DFT results

[transition-state theory on rev-vdW-DF2//r2SCAN+rVV10] otherwise H-covered Si(001)-2×1, reaction GeH3SiH3(g) → GeH2SiH3* + H* (dissociative adsorption) at neighbouring atoms of two dimers in one row (bare Si and bare Si), 2.36 nm² cell (remark: r2SCAN+rVV10 missed its lab check on barriers): log rate (base 10, s⁻¹ per free site) with the gas at 1 Torr as the initial state, at 600 °C = 4.4, log rate (base 10, s⁻¹ per free site) with the gas at 1 Torr as the initial state, at 800 °C = 3.9, log rate (base 10, s⁻¹ per free site) with the gas at 1 Torr as the initial state, at 1000 °C = 3.6, log k (base 10, s⁻¹) referenced to the adsorbed state, T = 400 °C = 12.1, log k (base 10, s⁻¹) referenced to the adsorbed state, T = 600 °C = 12.1, log k (base 10, s⁻¹) referenced to the adsorbed state, T = 800 °C = 12.2
[ωB97X-D3(BJ)] reactant complex of the gas-phase oxidative addition Rh(MeCp) + PH3 → RhH(MeCp)(PH2), triplet spin state: phosphorus–hydrogen distance for the bond that the reaction cleaves = 1.41 Å, bond order (Mayer) of the P–H bond broken on going from reactants to products = 0.94, Rh–P separation for the bond created by the reaction = 2.25 Å, MBO(Rh–P) for the bond formed during the reaction = 0.87, Rh–H separation for the bond created by the reaction = 3.14 Å, MBO(Rh–H) for the bond formed during the reaction = 0.00
[HSE06] periclase (MgO), N-Al pair (NO–AlMg), ground-state structure at each charge state q (remark: the pair may not be bound; the supercell may bias an open shell's anisotropy; not checked against measurements): Fermi level above E_V at which the stable charge state changes between +2 and +1, for a hydrostatic volume change of -1.5% = 0.490 eV, Fermi level above E_V at which the stable charge state changes between +2 and +1, for a hydrostatic volume change of +1.5% = 0.594 eV, defect level (+2/+1) above E_v with -2% biaxial strain in the (001) plane, in the energetically preferred orientation = 0.413 eV, defect level (+2/+1) above E_v with +2% biaxial strain in the (001) plane, in the energetically preferred orientation = 0.644 eV, (+2/+1) charge transition level above the VBM at -1% strain under uniaxial stress along [110], most favorable defect orientation = 0.473 eV, (+2/+1) charge transition level above the VBM at +1% strain under uniaxial stress along [110], most favorable defect orientation = 0.496 eV
[HSE06 on r2SCAN geometries] amorphous In-Ga oxide (In:Ga = 1:5), O atom (bonded to 1 In and 2 Ga at 1.85 to 2.02 Å), defect-free, quenched sample 8 (remark: such values missed their lab check; a learned potential made the glass): C_Q (e²qQ/h) of ¹⁷O = 5.63 MHz
[r2SCAN+rVV10] near-interface O vacancy in GeO₂/Ge(001), 0.6 Å into the amorphous GeO2 from interface 1, total charge 0, reaction: among the atoms of Ge-Ge + NH3, a step that breaks N-H and forms Ge-H (remark: one path at one site in one model; an end point may not be fully relaxed; the path dips below its start; not checked against measurements): initial-state energy on the reaction path, measured from the bare neutral site and isolated NH₃ = -0.87 eV
[rev-vdW-DF2//r2SCAN+rVV10] adsorbate-free Cu₂O(111), reaction CuCl(CO)* + H* (on O) → Cu vacancy holding 1 H + CuCl(CO)(g) at a top Cu atom (originally bonded to 1 O), in-plane supercell area: 1.24 nm2 (remark: not checked against measurements; a state may be metastable; its electronic state is in doubt): etch product desorption energy = 1.84 eV
[RPBE] N atom adsorbed on the clean Ag(111) surface, adsorbate density 0.87 nm^-2 (remark: the same calculation in r2SCAN+rVV10 missed its lab check): ΔE_ads (negative means binding) = -1.87 eV, E_ads (vs. ½ N₂) = 3.19 eV
[optB88-vdW//rev-vdW-DF2] decomposition of surface-bound MoO₂F₂ to surface-bound MoO₂F and F on Mo(110) with 10.7 coadsorbed NH per nm², periodic surface cell of 1.12 square nanometres (remark: the same calculation in rev-vdW-DF2 missed its lab check on clean surfaces' barriers; the barrier may be too high, as the path starts above the reactants' lowest state; the layer rearranges into a higher form than its reference, and a lower one may exist): E_TS − E(gas-phase reactant) = -1.85 eV, transition-state destabilization relative to the clean surface, both energies referenced to the gas (positive = less stable) = 1.82 eV
[optB88-vdW//rev-vdW-DF2] Al(CH3)2 adsorbed on Al-terminated θ-CuAl2(001) precovered with 1.1 iPr-amd per nm², 1.83 nm² cell, iPr-amd: N,N'-diisopropylacetamidinate (remark: the same calculation in rev-vdW-DF2 missed its lab check on clean surfaces; the clean surface's cell may differ in width): change in E_ads with respect to the pristine surface (positive = less strongly bound) = -0.07 eV
[rev-vdW-DF2] hydroxylated α-cristobalite SiO₂(101) (single silanols, 4.9 OH/nm²), band of the O-H stretch of hydrogen-bonded OH bonded to Si (the lower in wavenumber of 2 such; 2 modes per cell) at the reacting site after the step Ge-O-H* + HfCl4 → Ge-O-HfCl3* + HCl (earlier: GeCl4 binds at O-H and loses Cl as HCl, then H2O replaces the grafted group's Cl with OH, releasing HCl (three times)), slab model with a cell area of 1.6 nm² (remark: not checked against measurements; the product may have lower forms): integrated IR absorption intensity per cell, polarised along the surface normal = 200 km/mol
[rev-vdW-DF2] dissociation of adsorbed WCl into adsorbed W and Cl on the Si-terminated (112) surface of tetragonal WSi₂ precovered with 12.1 Si per nm², periodic surface cell of 1.24 square nanometres (remark: this method puts whole depositions too far uphill; the surface itself rearranges; the layer rearranges into a higher form than its reference, and a lower one may exist): reaction energy relative to isolated adsorbed species, without coadsorbate interactions = -0.21 eV
[LAK on r2SCAN geometries] amorphous Ga-Zn oxide (Ga:Zn = 5:1), O atom (bonded to 3 Ga; 3.60 Å from the defect) at an O vacancy (charge 0; the missing O was bonded to 3 Ga; nearest metals Ga at 1.3 Å, Ga at 1.4 Å, Ga at 3.0 Å, Ga at 3.2 Å and Ga at 3.5 Å) (remark: such values missed their lab check; a learned potential made the glass; includes a lasting rearrangement of the glass): C_Q (e²qQ/h) of ¹⁷O = 4.78 MHz
[r2SCAN+rVV10] amorphous Si3N4 with 4.3 F and 4.3 NH per nm², C atom (bonded to H, N and C; one of 2 alike) of intact adsorbed pyridine, coverage 0.86 per nm² (remark: one small patch, and a learned potential made the glass; the surface is metastable, as it has a lower form): bonded C–H distance = 1.08 Å, bonded C–N distance = 1.34 Å, bond length d(C-C) = 1.38 Å, height along the surface normal, measured from the adsorbate-free slab's topmost heavy atom = 0.3 Å
[HSE06] hexagonal La₂O₃ [P3̄m1], Y-Y pair (YLa–YLa), ground-state structure at each charge state q (remark: its two charges lie on unlike sites or axes; not checked against measurements): E(+/0) - E_VBM = 0.55 eV, linear pressure coefficient of ε(+1/0) − E_VBM = -24 meV/GPa, d[E_C − ε(+1/0)]/dP = 29 meV/GPa
[LC-ωPBE-D3(BJ)/SMD//B3LYP-D4] cleavage of the Sc–O bond by aqueous F⁻ in the ScF₂(H₂O)-OSc(OH)₂(H₂O) cluster model of Sc₂O₃, microsolvated by 3 extra waters, 1 mol/L etchant, metal binds the entering ligand first (remark: this method missed its lab check; the metal has fewer neighbors than in many solids, so may react far more easily than its film; the metal may hold too few waters; ωB97M-V's barriers on metals are below measured ones; forms with a further bridge, which can be much lower, were left out): log10 of the reaction rate per bond in 1/s from the Eyring equation at 25 °C with 1 M etchant = 4.4
[r2SCAN] monoclinic ZnGaInO₄ [P2/m], vacancy-N pair (VZn–NO), ordered cation arrangement, at the O site with 2 Ga and 2 Zn nearest neighbours, mean distance 1.99 Å, net magnetization 1 μB in charge state +2 and 2 μB in charge state +1, metastable structure in charge state +2 (remark: the same atoms are lower as another defect; such energies were too low in their lab check): E_abs for hole photoemission to the valence band from q = +2 (vertical) = 1.77 eV
[RPBE//rev-vdW-DF2] reaction CHCCHCHCCH₂C* + O* → CCH₂CCHCHCC* + OH* on the Ir(100) surface (remark: not checked against measurements): reaction energy relative to isolated adsorbed species, without coadsorbate interactions = 0.26 eV
[RPBE//rev-vdW-DF2] reaction Ni(CH2CHCH2)(Cp)* → Ni(Cp)* + CH2CHCH2* on Si-terminated NiSi2(111) precovered with 2.6 N(CH3)2 per nm², periodic surface cell of 1.15 square nanometres (remark: the reactant is unbound in this method, so this means little): barrier height from the adsorbed reactant to the transition state = 0.31 eV
[r2SCAN with half a core hole] amorphous Ga-Zn oxide (Ga:Zn = 2:1), O atom (neighbours Ga at 1.82 Å (which has 4 O), Ga at 1.94 Å (4 O), Ga at 1.95 Å (4 O); 1.69 Å from the defect) at an O vacancy (charge +2; the missing O was bonded to 2 Ga and 1 Zn; nearest metals Ga at 1.9 Å, Ga at 2.1 Å, Zn at 2.5 Å, Ga at 3.4 Å and Ga at 3.5 Å) (remark: such values missed their lab check; a learned potential made the glass): defect-induced shift of the same atom's O K-edge onset = 0.71 eV, O K-edge absorption centroid shift relative to the same atom without the defect = -0.69 eV
[transition-state theory on r2SCAN+rVV10] amorphous Si4O5N2, reaction Si-N + H2 → Si-H + H-N of one molecule with one Si-N bond, at one 1.84 Å bond picked for a low transition state and for a low product, with the attacked Si bonded to 3 O and 1 N, and the leaving N to 3 Si at angles of 110° and 142° to the bond (remark: not checked against measurements; a learned potential made the glass; no tunnelling or back reaction): log10 of the attempt frequency in s⁻¹ at 900 °C, including the zero-point energy factor = 12.0
[HSE06 band edges on the r2SCAN+rVV10 line-up] shorted metal-ferroelectric-metal structure of Pca2_1 Hf₀.₅Zr₀.₅O₂(001) with Ti-terminated TiN(111) as top and bottom electrodes, 8 cation planes thick, ordered alloy, at +1% biaxial strain, rock-salt TiN strained to fit the film, abrupt single-domain model, polarization counted from cubic fluorite (remark: this method missed its lab check): conduction-band offset from the electrode Fermi level (P away from the interface) = 1.23 eV, electron barrier Φ_e at the interface with positive bound polarization charge = 1.12 eV, Φ_p (P pointing away from the interface) = 4.54 eV, hole Schottky barrier height with polarization pointing toward the interface = 4.65 eV
[HSE06] HfO2 [Pca21], Sc on Hf's site, charge 0, spin 1/2, about C1 symmetry, nucleus: O with 3 Hf at 2.04 to 2.16 Å, 2.74 Å from the atom with the most spin (remark: a lower, rearranged state exists; the electron may be partly the host's own): principal component of A(¹⁷O) with the smallest absolute value = -0.47 MHz, oxygen-17 hyperfine interaction tensor eigenvalue with the middle absolute value = -0.58 MHz, ¹⁷O A-tensor eigenvalue of largest magnitude = -14.8 MHz, core contribution to the ¹⁷O Fermi contact term = 3.76 MHz
[r2SCAN+rVV10] fluorinated anatase TiO₂(001) with 4.7 terminal F per nm², etch step HCl(g) → Cl (on 1 Ti) + H (on 1 O), with the surface's Ti-F formed (HCl splitting its H-Cl bond, starting over Ti and O), in-plane supercell area: 1.28 nm2 (remark: not checked against measurements): barrier height measured from the adsorbed state = 0.16 eV, TS energy relative to separated reactants = -0.11 eV, energy barrier for the back reaction = 0.57 eV, max_(i<j) (E_j − E_i) along the reaction path = 0.16 eV
[ωB97M-V/SMD//B3LYP-D4] In-O bond breaking in In(OH)₂(H₂O)-OSn(OH)₃ by aqueous H₃PO₄, as a cluster model of an oxide of In, Ga, Zn or Sn (IGZO, ITO and the like), microsolvated by 3 extra waters, 1 mol/L etchant, metal binds the entering ligand first (remark: this method missed its lab check; includes the metal's uptake of water; the metal may hold too few waters; forms with a further bridge, which can be much lower, were left out): Gibbs free energy of the reactant complex relative to the separated reactants at 25 °C = -112.0 kJ mol⁻¹, relative Gibbs energy of TS1 (In-O formation, 25 °C, separated reactants taken as zero) = -107.4 kJ mol⁻¹, G(TS2) − G(separated reactants) for the In–O bond-breaking step at 25 °C = -99.5 kJ mol⁻¹, free energy of the product complex with respect to the isolated reactants at 25 °C = -113.7 kJ mol⁻¹
[r2SCAN] amorphous In-Ga-Zn oxide (In:Ga:Zn = 3:2:1), In atom (bonded to 5 O at 2.10 to 2.25 Å), defect-free, quenched sample 7 (remark: such values missed their lab check, which had only other elements; a learned potential made the glass): C_Q (e²qQ/h) of ¹¹⁵In = 246 MHz, asymmetry parameter η of the electric field gradient tensor = 0.51
[PBEsol with a finer k-mesh on r2SCAN+rVV10 geometries] Mo/o-Hf₀.₅Zr₀.₅O₂/Mo stack in short circuit ((001)-oriented Pca2_1 film, (110)-oriented metal), 8 cation layers thick, ordered cation sublattice, bcc Mo matched to the film's in-plane cell, single-domain model with abrupt interfaces, polarization taken relative to cubic fluorite, Al-substituted first electrode plane at the top interface, polarization pointing away from that interface (remark: the same calculation in HSE06 missed its lab check; an electrode reconstructed): conduction-band offset from the electrode Fermi level (P away from the interface) = 1.07 eV, electron barrier Φ_e at the interface with positive bound polarization charge = 1.25 eV, Φ_p (P pointing away from the interface) = 2.97 eV, hole Schottky barrier height with polarization pointing toward the interface = 2.78 eV
[r2SCAN+rVV10] shorted capacitor with a tetragonal PbTiO₃ (001) ferroelectric layer (P4mm) on SrRuO₃(001) and under SrVO₃(001), each electrode SrO-terminated at the film, 17 cation planes thick, ending in TiO2, cubic perovskite SrRuO3 and cubic perovskite SrVO3 strained to fit the film, abrupt single-domain model, polarized away from the top interface, reached by spontaneous reversal from the opposite polarity (remark: the same calculation in HSE06 missed its lab check; carriers spilled into the film in r2SCAN+rVV10, so barriers and fields reflect a pinned band edge, not the interface): conduction-band offset from the electrode Fermi level (P away from the interface) = 1.01 eV, electron barrier Φ_e at the interface with positive bound polarization charge = -0.25 eV, Φ_p (P pointing away from the interface) = 0.95 eV, hole Schottky barrier height with polarization pointing toward the interface = 2.21 eV
[harmonic transition-state theory on RPBE//rev-vdW-DF2] dissociation of adsorbed CH₄ into CH₃* and H* on the Co/Si-terminated (100) surface of CoSi at a CH₃ precoverage of 6.8 nm⁻², periodic surface cell of 1.17 square nanometres (remark: the layer rearranges into a higher form than its reference, and a lower one may exist): log10 of the reverse rate constant in s⁻¹ at 300 °C, per site at unit coverages = 11.4
[PBEsol on HSE06 geometries] monoclinic Ga₂O₃, O-In pair (Oᵢ–In_Ga), charge -1, spin 1/2, on the Ga site with 6 O at a mean 2.00 Å, about C1 symmetry, nucleus: O with 3 Ga at 1.86 to 1.92 Å, 2.15 Å from the atom with the most spin (remark: this charge is never the stable one): a_iso(¹⁷O) = -47.6 MHz, ¹⁷O anisotropic HFCC A_aniso (A∥ = A_iso + 2A_aniso) = -32.9 MHz, ¹⁷O nuclear quadrupole coupling e²Qq/h = 3.39 MHz, ∫(ρ↑ − ρ↓) dV over the atom's Voronoi cell = 0.196 electrons
[r2SCAN] cubic BAs [F4̄3m], compressed along the [111] axis, cell otherwise free to relax: σ_true (compression positive) at compressive strain ε = 23.1% = 93.4 GPa, σ_true (compression positive) at compressive strain ε = 23.6% = 93.2 GPa, σ_true (compression positive) at compressive strain ε = 24% = 92.4 GPa, σ_true (compression positive) at compressive strain ε = 24.5% = 91.3 GPa, σ_true (compression positive) at compressive strain ε = 25% = 89.3 GPa, σ_true (compression positive) at compressive strain ε = 26% = 78.2 GPa
[HSE06 on r2SCAN geometries] amorphous oxide with a metal composition of In:Ga:Zn = 2:1:3, Zn atom (bonded to 4 O; 2.82 Å from the defect) at an O vacancy with one H 2.6 Å away (charge -1; as H on metal; the missing O was bonded to 3 In and 1 Zn; the metals nearest to the vacant site are In at 1.8 Å, Zn at 2.3 Å, In at 2.3 Å, In at 2.6 Å and Zn at 2.8 Å) (remark: such values missed their lab check; a learned potential made the glass; it may ionize in a larger cell; metals trap two of the electrons, and in HSE06 such forms are almost never as stable as charge +1): ⁶⁷Zn C_Q = 19.7 MHz
[LAK on r2SCAN geometries] amorphous indium zinc oxide with an atomic In:Zn ratio of 2:1, O atom (bonded to 4 Zn; 2.56 Å from the defect) at an O vacancy holding two H (charge +2; as one H on metal and a hydroxyl; the missing O was bonded to 2 In and 2 Zn; nearest metals Zn at 2.2 Å, In at 2.2 Å, Zn at 2.3 Å, In at 2.6 Å and In at 2.9 Å) (remark: such values missed their lab check; a learned potential made the glass; includes a lasting rearrangement of the glass): C_Q (e²qQ/h) of ¹⁷O = -0.63 MHz